Calculated properties

| Crystal | Space group | System | Method | Remark | Result |
|---|---|---|---|---|---|
| oxygen vacancy near the a-HfO2/a-InGaZnO4 interface | - | 2.0 Å into the amorphous InGaZnO4 from interface 2, total charge +2, reaction: H in the O vacancy + H on a nearby anion → the vacancy + H2 | HSE06 hybrid DFT | one path at one site in one model; an end point may not be fully relaxed; may include a change elsewhere in the stack; a higher saddle may be missing; the path dips below its start; not checked against measurements | activation energy of the forward reaction 1.22 eV |
| wurtzite beryllia | P63mc | substitutional Zr impurity at the Be site (Zr_Be) | r2SCAN meta-GGA | the spin is unsure | local magnetic moment on the Zr atom in charge state +1, within its PAW sphere 0.70 μ_B; local magnetic moment on the Zr atom in charge state 0, within its PAW sphere 1.28 μ_B; local magnetic moment on the Zr atom in charge state -1, within its PAW sphere 0.62 μ_B |
| substrate-free HfO2 film with a thickness of 8 cation layers, cut parallel to the (110) plane of the polar Pca21 crystal | - | polar axis c, in-plane lattice relaxed, with areas as cut, bare | one-shot HSE06 on r2SCAN+rVV10 orbitals and geometries | not checked against measurements; the k-mesh can miss a band edge | bulk-referenced electron affinity (average of the two surfaces) 0.80 eV |
| hydroxylated monoclinic ZrO2(-111), with 4.5 bridging OH per nm², carrying the product of O-H* + MoO2Cl2 → O-MoO2Cl* + HCl | - | reaction MoO2Cl* + H2 → MoHOCl(OH)*, 1.33 nm² cell, gas at 10 Pa | transition-state theory on rev-vdW-DF2//r2SCAN+rVV10 | not checked against measurements; the precursor's own reaction is doubtful; with estimated vibrations | log10 of the first-order rate constant for reaction of the adsorbed species, in s⁻¹, at 250 °C -4.5 |
| silicon carbide | P63mc | 4H polytype, in shear on (0001) along [2-1-10], other stresses relaxed | r2SCAN meta-GGA | - | lowest vibrational frequency of a small supercell strained 28% in shear (rigid translations removed, imaginary shown as negative) 3.60 THz |
| Ta in place of Nb at the 180° domain wall on (11-20) in R3c LiNbO3 | - | the Y wall, charge 0, defect at (0, 0, 0) of the non-polar parent's rhombohedral cell, one defect per 82 Å² of wall | r2SCAN+rVV10 | - | d_min(Ta) at the lowest-energy domain-wall site 1.90 Å; Bader charge of Ta at its most stable site at the domain wall 3.04 e; shortest tantalum bond in the energetically preferred domain 1.89 Å; AIM charge of Ta (Bader partitioning) in the domain of lowest energy 3.02 e |
| hydroxylated α-cristobalite SiO2(101) surface with a single-silanol density of 4.9 OH/nm² | - | etch step (*CH2)(*O)2SiF + H(g) → (*O)2SiHF + *CH2• (H• breaking the Si-C back bond, from the Si side; CH2 in place of one of the site's O neighbours), 1.63 nm² cell | ωB97M-V//r2SCAN+rVV10 with a CCSD(T) cluster correction | not checked against measurements | adsorption energy before reaction (negative if bound) 0.01 eV; reaction energy referenced to the separated reactants 0.41 eV |
| NiSi(010) surface step CHNH(ad) → CNH(ad) + H(ad) (Ni/Si-terminated, cell edges b < a < c) | - | - | harmonic transition-state theory on RPBE//rev-vdW-DF2 | - | log10 of the forward rate coefficient in s⁻¹ at 200 °C 0.2; log10 of the forward rate coefficient in s⁻¹ at 300 °C 2.4; log10 of the forward rate coefficient in s⁻¹ at 400 °C 4.0; log10 of the site-normalized backward rate constant in s⁻¹ at unit coverages, 300 °C 6.9 |
| surface reaction Co(CH2CHCH2)(ads) + O(ads) → Co(CH2CHCH)(ads) + OH(ads) on Co(0001) | - | - | optB88-vdW//rev-vdW-DF2 | the same calculation in rev-vdW-DF2 missed its lab check | ΔE‡ from the separately adsorbed reactants 1.20 eV |
| P42/nmc tetragonal HfO2 containing 3.12% barium and 6.25% niobium on the metal sites | - | stress-free, one quasi-random Hf29Nb2BaO64 cell | HSE06 hybrid DFT | not checked against measurements; the tetragonal cell is distorted, and is tetragonal only on average | calculated VBM–CBM gap (counting any defect levels) 4.93 eV |
| the reaction TiCl4* + AlI2* → AlClI2* + TiCl3* on Al-terminated Al3Ti(110) | - | - | rev-vdW-DF2 | this method puts whole depositions too far uphill | reaction energy at infinite separation of the adsorbed species 0.29 eV |
| anatase (TiO2)_8 containing 1 substitutional Sn at Ti positions | - | stress-free, space group P-42m, the ideal anatase cell's axes a ≤ b | DFT-LDA | not checked against measurements | unit-cell edge length a 3.758 Å; lattice constant b 3.758 Å; length of lattice vector c 9.667 Å; unit-cell volume per formula unit (V/Z) 34.13 Å³ |